Calculated properties

Compound, Symmetry, System, Theory, Remark, Substitution energy [eV]
Nb2TiMoC4, "I-4m2, tetragonal", "hafnium-on-molybdenum substitution, substituted fraction x = 1/4", r²SCAN+rVV10, -, -2.5
MgSiO3 ilmenite, -, "gold-on-silicon substitution, substituted fraction x = 1/8", DFT-r2SCAN, doubtful: two programs disagree under PBEsol, 10.6
Hf4ZnGa, P4/mcc, "Si substituting for Ga, 1 in 4", PET-MAD-S 1.6 (machine-learned potential), -, -0.9
Mo5B2P, "Fmmm, orthorhombic", "sulfur-on-phosphorus substitution, substituted fraction x = 1/4", DFT-r2SCAN, -, 1.4
La3Pd4Ge4, "C2/m, monoclinic", "bismuth-on-germanium substitution (5-fold site), substituted fraction x = 1/12", rev-vdW-DF2, doubtful: it includes the strain energy of another functional's geometry, 0.9
rutile PbO2, -, "tantalum-on-lead substitution, substituted fraction x = 1/8", DFT-r2SCAN, doubtful, -7.5
alpha-BiFeO3, -, "tantalum-on-iron substitution, substituted fraction x = 1/6", BEEF-vdW, doubtful: it includes the strain energy of another functional's geometry, -4.1
WMo2S5Te, "P3m1, trigonal", "selenium-on-tellurium substitution, substituted fraction x = 1/7", DFT-r2SCAN, doubtful: it includes the strain energy of another functional's geometry, -1.1
CuSnBi, "F-43m, cubic", "aluminum-on-tin substitution, substituted fraction x = 1/8", MACE-MPA-0+D3(BJ) (machine-learned potential), -, 0.3
CuPtF6, P-1, "Cr substituting for Pt, 1 in 6", mBEEF, doubtful: it includes the strain energy of another functional's geometry, -5.6
Pb3CdSSe3, P1, "Ag substituting for Cd, 1 in 4", DFT-PBEsol, -, 1.3
ZrSnS2Se2, "C2/m, monoclinic", "tellurium-on-selenium substitution (next to 1 Sn and 2 Zr), substituted fraction x = 1/8", rVV10, doubtful: it relaxed to a cell whose proportions differ from the given one's by over 8%, 0.5
chalcopyrite CuBS2, -, "mercury-on-boron substitution, substituted fraction x = 1/10", DFT-HSE06, doubtful: it includes the strain energy of another functional's geometry, 2.6
ZrMo2ReS8, "Pmm2, orthorhombic", "indium-on-molybdenum substitution (site 2 of 2), substituted fraction x = 1/4", HSE06+D3(BJ), -, 3.3
HfCoNiSi3, "R3m, rhombohedral", "platinum-on-nickel substitution, substituted fraction x = 1/4", SevenNet-l3i5 (machine-learned potential), -, -0.9
HP2-SiS2, P21/c, "Fe substituting for Si (site 2 of 3), 1 in 12", DFT-PBEsol, -, 2.3
LaCr4Al8, C2/m, "Cd substituting for Al (14-fold site), 1 in 16", DFT (LDA), doubtful: it includes the strain energy of another functional's geometry, 1.0
Pb3S2Te, C2/c, "In substituting for Pb (site 1 of 2), 1 in 18", DFT (LDA), doubtful: it includes the strain energy of another functional's geometry, 0.6
CaH12O6Cl2, "P321, trigonal", "nitrogen-on-oxygen substitution (3-fold site), substituted fraction x = 1/12", DFT-r2SCAN, -, 4.1
Ba3Cu4Sb4, "P-1, triclinic", "gold-on-copper substitution (3-fold site), substituted fraction x = 1/12", DFT-PBEsol, -, -0.6
infinite-layer CaCuO2, -, "nitrogen-on-oxygen substitution, substituted fraction x = 1/16", DFT-PBEsol, -, 4.4
Sc3Ni2In4, P-6, "Pb substituting for In (11-fold site), 1 in 12", DFT-r2SCAN, -, 0.3
Hf2ZrTiSe8, "C2/m, monoclinic", "bismuth-on-hafnium substitution, substituted fraction x = 1/8", r²SCAN+D3(BJ), -, 4.2
RbI3, "Pnma, orthorhombic", "calcium-on-rubidium substitution, substituted fraction x = 1/8", DFT-r2SCAN, -, -0.5
HfZr3NbN5, "Cm, monoclinic", "carbon-on-nitrogen substitution (site 5 of 5), substituted fraction x = 1/15", OFR2, doubtful: it includes the strain energy of another functional's geometry, 1.2
beta-Ti3Au, Pm-3n, "In substituting for Ti, 1 in 24", DFT-PBEsol, -, 0.7
SrMg9Y2, "C2/m, monoclinic", "cadmium-on-magnesium substitution (site 2 of 3), substituted fraction x = 1/27", optB88-vdW, doubtful: it includes the strain energy of another functional's geometry, -0.3
HfSe3, "P21/m, monoclinic", "cadmium-on-selenium substitution (site 2 of 3), substituted fraction x = 1/24", r²SCAN+D3(BJ)-ATM, -, 0.1
HfNAt, -, "P substituting for N in a sheet, 1 in 8", DFT (LDA), doubtful: it includes the strain energy of another functional's geometry, 3.7
Ni2In3, "P-3m1, trigonal", "molybdenum-on-nickel substitution, substituted fraction x = 1/12", MACE-MPA-0 (machine-learned potential), -, 1.8
ZrZnInAl, "Pmmm, orthorhombic", "gold-on-zinc substitution, substituted fraction x = 1/8", DFT-r2SCAN, -, -0.5
rhombohedral Sb2Te3, R-3m, "Se substituting for Sb, 1 in 14", r²SCAN+D3(BJ)-ATM+SOC, doubtful: it includes the strain energy of another functional's geometry, 1.2